In<sub>4</sub>Al<sub>3</sub>PAs<sub>6</sub> (space group R3m) / r2SCAN+D3(BJ) / computed smallest direct gap: 0.995 eV
4H-ZnS (space group P63mc) / BLYP+D3 / computed smallest direct gap: 2.442 eV [measured: band gap = 3.85 eV (4H)]
Cd2Zr3O8 (space group C2/m), -2.4% uniaxial strain along [001] / HSE06 / computed smallest direct gap: 5.082 eV
Rb4Na2AsP (space group P-6m2), on the lattice of K4Na2AsP / HSE06 / computed smallest direct gap: 0.989 eV